DFT results

Formula  System  Method  Remark  Relative energy with respect to the wurtzite phase [meV per formula unit]
layered hexagonal Al0.67Sc0.33N (layers constrained to be planar) doped with 18.8% Mg on the cation sublattice and charge-compensated by 6.25% vacancies on the N sublattice  zero external stress, random alloy modelled by one Al23Sc16Mg9N45 SQS  r²SCAN  not checked against measurements  -17.0
layered hexagonal (held flat) Al0.67Sc0.33N with B on 16.7% of the cation sites  stress-free, one quasi-random Al24Sc16B8N48 cell  r²SCAN+rVV10  not checked against measurements  188.5
sphalerite-structure GaN:Er (50 at.% of cations)  zero external stress, random alloy modelled by one Ga24Er24N48 SQS  r²SCAN  not checked against measurements  119.9
sphalerite-structure ZnO:Be (16.7 at.% of cations)  zero external stress, random alloy modelled by one Zn40Be8O48 SQS  HSE06 on r²SCAN+rVV10 geometries  not checked against measurements  18.8
planar-constrained hexagonal h-Ga0.75Sc0.25N with 25% of the cations replaced by Al  zero external stress, random alloy modelled by one Ga24Sc12Al12N48 SQS  GGA-PBEsol  not checked against measurements  196.9
planar-constrained hexagonal h-AlN with 2.08% of the cations replaced by B  zero external stress, random alloy modelled by one Al47BN48 SQS  r²SCAN  not checked against measurements  246.2
zinc blende AlN co-doped with 4.17% Mg and 4.17% Sn on the cation sites  zero external stress, random alloy modelled by one Al44Mg2Sn2N48 SQS  HSE06 on r²SCAN+rVV10 geometries  not checked against measurements  60.3
planar-constrained hexagonal h-AlN with 4.17% of the cations replaced by Yb  zero external stress, random alloy modelled by one Al46Yb2N48 SQS  DFT-LDA  not checked against measurements  175.9
cubic rocksalt (B1) Al0.75Sc0.25N doped with zirconium on 6.25% of the cation sites, charge-balanced by vacancies on 2.08% of the cation sites  zero external stress, random alloy modelled by one Al32Sc12Zr3N48 SQS  r²SCAN  the same calculation in r2SCAN+rVV10 missed its lab check  163.0
NaCl-type ZnO with Mg substituting 58.3% of the cations  zero external stress, random alloy modelled by one Mg28Zn20O48 SQS  r²SCAN  the same calculation in r2SCAN+rVV10 missed its lab check  -43.5
planar-constrained hexagonal h-Al0.67Sc0.33N with 2.08% of the cations replaced by Gd  zero external stress, random alloy modelled by one Al31Sc16GdN48 SQS  HSE06 on r²SCAN+rVV10 geometries  not checked against measurements  81.4
layered hexagonal (held flat) AlN with Sc on 33.3% of the cation sites  stress-free, one quasi-random Al32Sc16N48 cell  HSE06 on r²SCAN+rVV10 geometries  not checked against measurements  74.1
sphalerite-structure AlN:Sc (20.8 at.% of cations)  zero external stress, random alloy modelled by one Al38Sc10N48 SQS  r²SCAN  not checked against measurements  88.7
layered hexagonal (held flat) GaN with Sc on 16.7% of the cation sites, with the dopants filling whole columns along c  stress-free, Ga40Sc8N48 cell  r²SCAN+rVV10  not checked against measurements  344.0
rock salt AlN with Gd on 16.7% of the cation sites  stress-free, one quasi-random Al40Gd8N48 cell  DFT-LDA  the same calculation in r2SCAN+rVV10 missed its lab check  319.0
planar-constrained hexagonal h-Al0.75Sc0.25N with 12.5% of the cations replaced by B  zero external stress, random alloy modelled by one Al30Sc12B6N48 SQS  HSE06 on r²SCAN+rVV10 geometries  not checked against measurements  193.4
Zn-Ti co-doped h-BN-like Al0.67Sc0.33N (4.17% Zn, 4.17% Ti of cation sites), constrained to be planar  zero external stress, random alloy modelled by one Al28Sc16Ti2Zn2N48 SQS  DFT-LDA  not checked against measurements  10.5
rock salt AlN  at zero stress  r²SCAN  the same calculation in r2SCAN+rVV10 missed its lab check  342.2
rock salt AlN with Sc on 8.33% of the cation sites  stress-free, one quasi-random Al44Sc4N48 cell  r²SCAN+rVV10  this method missed its lab check  250.6
zinc blende AlN with Zn on 8.33% of the cation sites and O on 8.33% of the anion sites  stress-free, one quasi-random Al44Zn4N44O4 cell  r²SCAN  not checked against measurements  36.4
NaCl-type GaN with Er substituting 41.7% of the cations  zero external stress, random alloy modelled by one Ga28Er20N48 SQS  HSE06 on r²SCAN+rVV10 geometries  the same calculation in r2SCAN+rVV10 missed its lab check  358.8
planar-constrained hexagonal h-AlN with 25% of the cations replaced by Er  zero external stress, random alloy modelled by one Al36Er12N48 SQS  r²SCAN  not checked against measurements  234.7
layered hexagonal (held flat) Ga0.75Sc0.25N with In on 2.08% of the cation sites  stress-free, one quasi-random Ga35Sc12InN48 cell  r²SCAN+rVV10  not checked against measurements  267.9
zinc blende AlN with La on 8.33% of the cation sites  stress-free, one quasi-random Al44La4N48 cell  DFT-LDA  not checked against measurements  14.6